Computed values

When a surface Si atom (bonded to 4 O, and to N of the adsorbate; 1.4 Å below the adsorbate-free surface's top heavy atom) beside intact adsorbed SiMe2(NMe2)2 on dried amorphous SiO$_{2}$ surface with strained, exposed Si and a free OH density of 1.4 nm⁻² (at a coverage of 0.69/nm²) is calculated with r2SCAN+rVV10 (remark: one small patch, and a learned potential made the glass; the surface is metastable, as it has a lower form), the min. Si-O bond distance is 1.72 angstrom, the largest bond length d(Si–O) is 1.74 angstrom and the surface–adsorbate Si–N bond length is 1.95 angstrom.